DFT results

Within HSE06-D3(BJ), the band of the symmetric C-H stretch of CH3 bonded to Si (3 modes per cell) at the reacting site after the step O-H* + SiMe3(NMe2) → O-SiMe3* + HNMe2 on α-quartz SiO₂(101̄0) slab with vicinal silanols at 7.6 per nm² (computational cell 1.3 nm² in area) (remark: not checked against measurements; the product may have lower forms) is found to have an infrared intensity (per cell, field normal to the surface) of 8.0 km/mol.